{"compound": "ZnTiF6", "space_group": "R-3", "method": "r2SCAN", "V/N [Å³/atom]": 12.9}
{"compound": "Nb5O2", "space_group": "I4/mmm", "method": "r2SCAN+D3(BJ)", "V/N [Å³/atom]": 13.8}
{"compound": "Cd2Zn2Hg2S5Te", "space_group": "P1", "method": "Stillinger-Weber (force field)", "V/N [Å³/atom]": 24.6}
{"compound": "Li2Sc2TiRu3O12", "space_group": "P1", "method": "PBEsol", "remark": "doubtful", "V/N [Å³/atom]": 10.0}
{"compound": "Zn6Se5Te", "space_group": "P31m", "method": "PET-OMAD-S (machine-learned potential)", "V/N [Å³/atom]": 23.3}
{"compound": "Ag2CuPS4", "space_group": "Aem2", "method": "PBEsol", "V/N [Å³/atom]": 19.3}
{"compound": "IrNiCuGa3", "space_group": "P4mm", "method": "SevenNet-0 (machine-learned potential)", "remark": "doubtful: it relaxed to a cell whose proportions differ from the given one's by over 8%", "V/N [Å³/atom]": 13.7}
{"compound": "W4Rh5Zn", "space_group": "P4/mmm", "method": "PET-MAD-S 1.6 (machine-learned potential)", "V/N [Å³/atom]": 14.4}
{"compound": "HfZn2Ga2", "space_group": "Cmcm", "method": "PBEsol", "V/N [Å³/atom]": 15.8}
{"compound": "Ti3VC2N2", "space_group": "C2/m", "method": "r2SCAN", "V/N [Å³/atom]": 9.5}
{"compound": "TaCoAl", "space_group": "P-62m", "method": "MACE-MPA-0 (machine-learned potential)", "V/N [Å³/atom]": 14.2}
{"compound": "Nb4Ir5Zn", "space_group": "P4/mmm", "method": "PBEsol", "V/N [Å³/atom]": 15.2}